Calculated properties

Compound  Space group  Method  Result
MnSeO3  P21/c  r2SCAN+U  bulk elastic modulus 59 GPa
Mg2HgTe3  Imm2  r2SCAN+rVV10  crystal density 5.17 g/cc; decomposition energy (negative if stable) 12 meV atom⁻¹; cohesion energy 2.71 eV per atom